LDA on r2SCAN+rVV10 geometries gives a free-standing (001) film of 6 cation layers cut from antipolar orthorhombic (Pbca) ZrO2 (indexed on a 10.1 × 5.3 × 5.1 Å cell, bare, doped with 1 Al for Zr and 1 interstitial H per 53 Å² cell, dopants in the outermost cation layer) (remark: the same calculation in r2SCAN+rVV10 missed its lab check; includes a lasting rearrangement of the host with the dopants in the middle; includes a rearrangement of a face with the dopants in the middle) a solute segregation energy E_segr from the film's mid-thickness (negative for favourable segregation) of -1.744 eV per Al.